Relaxed structures from a DFT study of a free-standing (001) film of 6 cation layers cut from brookite (Pbca) TiO2; indexed on a 9.2 × 5.4 × 5.1 Å cell, with 2 × (O replaced by NH) on each face per 50 Å² cell

They can include metastable forms, forms that only their symmetry keeps from distorting, and reference structures, such as a clean host or a free molecule. Many lattices were held, and may come from another functional. Learned potentials proposed many of the starting structures, and made any amorphous part.

A film (4 H, 4 N, 44 O and 24 Ti atoms), relaxed in r2SCAN+rVV10:
76
Lattice="5.4414 0 0 0 9.1668 0 0 0 31.6" pbc="T T F"
H 3.991 2.577 6.992
H 2.992 1.361 7.487
N 3.66 2.06 7.804
O 0.949 2.485 8.07
Ti 5.282 1.284 8.84
O 3.626 4.77 8.828
O 0.961 8.977 8.752
Ti 2.33 3.441 8.954
O 3.657 0.12 9.698
O 0.912 4.53 9.706
Ti 1.981 8.113 10.024
Ti 4.796 5.592 10.053
O 5.083 2.065 10.514
O 2.339 2.568 10.539
O 3.288 6.655 10.795
N 0.554 7.088 10.751
Ti 3.487 1.078 11.266
Ti 0.702 3.433 11.436
O 1.901 9.144 11.537
O 4.639 4.607 11.575
O 4.634 0.07 12.326
O 1.941 4.53 12.32
Ti 0.542 7.904 12.439
Ti 3.232 5.88 12.532
O 3.414 2.128 13.053
O 0.685 2.483 13.053
O 4.843 6.692 13.393
O 2.131 7.089 13.396
Ti 2.329 3.342 13.935
Ti 4.976 1.196 13.984
O 3.579 4.701 14.154
O 0.874 9.117 14.173
O 3.588 0.101 14.877
O 0.854 4.516 14.859
Ti 4.93 5.755 15.074
Ti 2.183 8.067 15.122
O 4.908 2.128 15.627
O 2.194 2.502 15.626
O 3.33 6.709 15.97
O 0.605 7.082 15.977
Ti 3.31 1.173 16.524
Ti 0.614 3.486 16.479
O 4.651 4.687 16.724
O 1.943 9.101 16.739
O 4.659 0.119 17.446
O 1.924 4.535 17.426
Ti 3.263 5.783 17.617
Ti 0.469 7.928 17.664
O 3.395 2.108 18.209
O 0.667 2.507 18.202
O 4.825 6.716 18.549
O 2.113 7.07 18.544
Ti 5.007 1.298 19.068
Ti 2.257 3.323 19.16
O 3.605 4.655 19.273
O 0.859 9.117 19.277
O 3.602 0.025 20.025
O 0.896 4.563 20.061
Ti 2.095 8.021 20.165
Ti 4.752 5.666 20.333
O 4.95 2.077 20.801
N 2.245 2.51 20.852
O 3.155 6.649 21.08
O 0.459 7.155 21.062
Ti 3.445 1.012 21.546
Ti 0.817 3.535 21.574
O 4.583 4.71 21.904
O 1.886 9.118 21.89
Ti 0.467 8.028 22.647
O 4.614 0.193 22.772
O 1.837 4.399 22.849
Ti 2.956 5.872 22.757
O 1.85 7.078 23.528
N 4.578 6.65 23.796
H 5.245 5.949 24.114
H 4.245 7.166 24.608

A film (4 H, 4 N, 44 O and 24 Ti atoms), relaxed in r2SCAN+rVV10:
76
Lattice="5.4414 0 0 0 9.1668 0 0 0 30.9" pbc="T T F"
H 3.956 2.564 7.017
H 2.957 1.347 7.513
N 3.626 2.047 7.83
O 0.915 2.473 8.094
O 0.927 8.964 8.777
Ti 5.248 1.271 8.865
O 3.59 4.757 8.851
Ti 2.294 3.429 8.979
O 3.622 0.107 9.722
O 0.877 4.516 9.732
Ti 1.947 8.098 10.049
Ti 4.759 5.577 10.078
O 5.05 2.05 10.54
O 2.305 2.556 10.565
O 3.254 6.64 10.823
N 0.518 7.074 10.775
Ti 3.451 1.067 11.288
Ti 0.671 3.42 11.465
O 4.604 4.591 11.601
O 1.866 9.129 11.562
O 1.906 4.516 12.348
O 4.598 0.055 12.351
Ti 0.506 7.886 12.462
Ti 3.201 5.862 12.561
O 3.377 2.112 13.078
O 0.649 2.469 13.082
O 4.809 6.677 13.419
O 2.096 7.076 13.42
Ti 4.934 1.181 14
Ti 2.295 3.327 13.972
O 3.547 4.686 14.182
O 0.838 9.104 14.197
O 3.554 0.087 14.905
O 0.823 4.5 14.889
Ti 4.901 5.741 15.108
Ti 2.141 8.057 15.139
O 4.869 2.115 15.648
O 2.161 2.485 15.656
O 3.292 6.697 15.995
O 0.576 7.07 16.003
Ti 0.551 3.458 16.499
Ti 3.279 1.151 16.558
O 4.619 4.677 16.746
O 1.912 9.087 16.766
O 4.633 0.114 17.475
O 1.9 4.502 17.466
Ti 3.236 5.832 17.663
Ti 0.454 7.919 17.7
O 3.347 2.099 18.246
O 0.621 2.493 18.226
O 4.783 6.712 18.537
O 2.075 7.059 18.593
Ti 4.982 1.266 19.113
Ti 2.228 3.389 19.083
O 3.568 4.637 19.274
O 0.827 9.097 19.317
O 3.551 0.027 20.059
O 0.88 4.544 20.07
Ti 2.018 7.99 20.286
Ti 4.747 5.647 20.39
O 2.25 2.476 20.786
O 4.979 2.004 20.857
O 3.113 6.611 21.108
O 0.432 7.137 21.115
Ti 3.291 1.071 21.503
Ti 0.67 3.603 21.637
N 4.593 4.633 21.942
O 1.893 9.125 21.951
O 1.9 4.308 22.806
Ti 3.049 5.808 22.782
Ti 0.358 7.729 22.872
N 4.545 0.374 23.115
H 5.121 1.138 23.466
O 4.48 6.762 23.584
O 1.799 6.983 23.598
H 3.936 0.088 23.883
